Simulation summary

Crystal & System & Method & Remark & Result \\
\hline
amorphous phase of In-Ga-Zn-O with 1:1:2 cation stoichiometry & O atom (of a hydroxyl; neighbours Zn at 2.14 Å (which has 5 O), In at 2.18 Å (6 O), In at 2.37 Å (6 O); H at 0.967 Å; 0.97 Å from the defect) at interstitial H (charge +1; as a hydroxyl; nearest metals Zn at 2.5 Å, Zn at 2.6 Å, In at 2.7 Å, In at 2.8 Å and Ga at 2.9 Å), 1 eV broadening, energy scale calibrated to ZnO's measured peak & LAK with a full core hole on r2SCAN geometries & such values missed their lab check; a learned potential made the glass; includes a lasting rearrangement of the glass & O K-edge absorption threshold (taken at a cross-section of 0.25 Mb) 533.03 eV; center of gravity of the O K-edge absorption from 528 to 548 eV 539.08 eV; position of the 1st of 3 absorption peaks at the O K edge 534.9 eV; O K-edge absorption peak energy (2nd of 3 peaks) 538.9 eV; O K-edge absorption peak energy (3rd of 3 peaks) 546.6 eV \\
the gas-phase dissociation PH(NHMe)2 → PH(NHMe) + NHMe & - & r2SCAN-D4//ωB97X-D3(BJ) & not checked against measurements & bond strength (BDE, 0 K) 2.83 eV \\
Sc substituting for Al at the Σ3 (112)[1-10] symmetric tilt grain boundary in L12 Al3Sc & 0.61 solute atoms per nm² & RPBE & not checked against measurements & segregation energy relative to the equivalent site in bulk Al₃Sc (negative if bound), most stable site -1.57 eV \\
indium(III) nitride & H_N center, charge +2 & DFT (PBEsol) & the host's gap nearly or wholly closes in this functional; rough, as an atom is too loosely held to be harmonic & longitudinal force constant ΦL(H–In) for the 3 In atoms nearest to H -0.7 eV/Å²; bond-stretching force constant k between H and its 4th closest In atom -0.8 eV/Å² \\